crystal; symmetry; case; functional; remark; result
(100) ordered Ge₀.₅Si₀.₅O₂ surface; #65; 6.1 Å thick layer; HSE06@PBE; -; calculated lowest direct band-gap energy E_dir 5.237 eV
(10-10) AlCo surface; #166; 4.6 Å thick layer; PBEsol; -; surface energy per unit area 1.76 J m-2
CuC₂N₂S₂; #2; freestanding sheet, 2 layers thick; PBE+D3(BJ); "not the ground state; doubtful"; cleavage energy Ecl 0.23 J m-2
MgK₂H₂F₂; #139; -; PBEsol; -; bulk elastic modulus 34 GPa
(110) ZnBeO₂ surface; #122; 6.1 Å thick layer; PBE; -; ionization potential 6.21 eV
ZrSiGe₂O₈; #10; -; PBEsol; -; "density ρ 5.523 g/cm³; nearest-neighbor distance averaged over all atoms 1.874 Å; a 4.452 Å; lattice parameter b 2.928 Å; c 9.054 Å; β (conventional cell) 90.25 deg"
NbTiB₂; #38; Mo_Nb center, 1-in-7 replacement; LDA; -; density of states within about 0.4 eV of the Fermi energy 0.392 states/eV per atom
(010) HfSnS₃ surface; #62; 3.7 Å thick layer; HSE06@PBE; -; conduction band minimum below the vacuum level 3.65 eV